First-principles data

Sc5Sb4Bi (Immm), neutral vacancy on the Sc sublattice (site 1 of 3), supercell of 30 atoms
functional: r2SCAN+SOC
N(E) within ~0.4 eV of E_F: 0.305 states/eV per atom

Nb4Ag3 (P6/mmm)
functional: HSE06
computed E_gap: 0.00 eV